DFT results

Calculations on Mn_Ti in Si2 Ti1 in #70 (a < b < c) with r2SCAN (remark: not checked against measurements; it's magnetic in only some functionals) yield a formation energy relative to the most stable Mn site in the extreme Ti-rich limit, where a native defect has zero formation energy of 0.97 eV, a formation energy relative to the most stable Mn site in the extreme Si-rich limit, where a native defect has zero formation energy of 0.00 eV and an E_f − E_f,min for Mn sites at mid-range chemical potentials of 0.00 eV.